Computed values

Task: estimate the r²SCAN+rVV10 with HSE06 band edges result for a V_S center in BaLaAuSeS2 in Cmcm (remark: further charges may be stable).
Answer: 0–0 transition energy for electron capture starting from charge state +2 1.68 eV, lattice reorganization energy λ (e⁻ capture, initial q = +2) 0.82 eV, mean phonon energy ħω for electron capture at q = +2 13 meV, Huang–Rhys factor S (lower bound, electron capture, q = +2) 62.8, classical barrier for electron capture by multiphonon emission at a center of charge +2 0.22 eV and emission maximum assuming radiative electron capture by a center of charge +2 0.86 eV

Task: estimate the r²SCAN with HSE06 band edges result for a P_In center in ordered In0.75Al0.25P in P-43m (Δμ at the growth limit of lowest defect ΔH_f).
Answer: formation energy E_f of the defect with charge +2 for a Fermi level at the top of the valence band -0.22 eV, formation energy E_f of the defect with charge +1 for a Fermi level at the top of the valence band 0.83 eV, formation energy E_f of the defect with charge 0 for a Fermi level at the top of the valence band 2.12 eV, formation energy E_f of the defect with charge -1 for a Fermi level at the top of the valence band 3.91 eV and formation energy E_f of the defect with charge -2 for a Fermi level at the top of the valence band 6.10 eV

Q: What does r²SCAN with HSE06 band edges give for Br on S's site in PtS in P42/mmc (in the growth that favours it most) (remark: further charges may be stable)?
A: The formation energy E_f of the defect with charge +1 for a Fermi level at the top of the valence band is 1.17 eV and the formation energy E_f of the defect with charge 0 for a Fermi level at the top of the valence band is 2.80 eV.

Task: estimate the DFT-r2SCAN result for the (010) surface of Y7Au2Te2 in Imm2 (ending in half a plane of YTe2 over Y).
Answer: surface energy 0.81 J m-2